- wurtzite-structure (B4) CoO(0001) with 5.7 bridging OH per nm², standing in for the native oxide of cobalt, MoO2Cl2 adsorbed on a full inhibitor layer of aniline (bound by aniline + OH* → C6H6N* + H2O; 3.6 per nm²), A = 1.40 nm² per cell: r2SCAN+rVV10 shortest distance from the molecule's Mo to the surface's O 2.04 Å, shortest distance from the molecule's O to the surface's Co 1.90 Å, height of the precursor's Mo above the undisturbed layer's top heavy atom -2.5 Å, net Bader charge of the adsorbed molecule -0.31 e
- a-Ta2O5 slab with 4.7 surface OH per nm², MoO2Cl2 adsorbed on a full inhibitor layer of acetylacetone (enol) (bound by Hacac + OH* → C5H7O2* + H2O; 3.1 per nm²), A = 1.27 nm² per cell: r2SCAN+rVV10 (remark: one patch of a glass that a learned potential made; the adsorbed precursor has a lower state, perhaps behind a barrier; the slab has a lower form) shortest distance from the molecule's Mo to the surface's O 2.19 Å, height of the precursor's Mo above the undisturbed layer's top heavy atom -1.7 Å, net Bader charge of the adsorbed molecule -0.16 e